Computed values

* GeSi2O6 [C2]: DFT (PBE) electron effective mass 0.63 m_e
* CoPt3Si4 [Pm]: DFT (PBEsol) (remark: doubtful: it includes the strain energy of another functional's geometry) E_form -0.7 eV/atom
* Al3GaH12 [R-3m]: SevenNet-0 (machine-learned potential) elastic constant C44 17.18 GPa, ν_VRH 0.189, vL (polycrystal) 6.100 km s⁻¹, transverse sound velocity vt of the polycrystalline aggregate 3.779 km s⁻¹, ΘD (elastic) 545.0 K
* Ca3GeAs [Pm-3m]: SevenNet-0 (machine-learned potential) E_form -0.6 eV/atom
* WC-type NbN: SevenNet-l3i5 (machine-learned potential) E − E(P63/mmc) -40.31 meV atom⁻¹
* Fe [Im-3m]: r2SCAN meta-GGA density of states within about 0.2 eV of the Fermi energy 0.877 states/eV per atom, average Fermi velocity 3.873 10⁵ m/s, spin polarization near the Fermi level -7.58 %, largest local spin magnetic moment μ_spin 2.443 μB [experiment: ordered moment 2.2 μB (bcc, for Fe, 0 K, neutron diffraction)]
* Sr4ZrO6 [R-3c]: rigid-ion Morse (force field) V/N 16 Å^3/atom
* Be3InPSb2 [P-6m2], on the lattice of Be3InPAs2: DFT (PBE) calculated band-gap energy 0.0 eV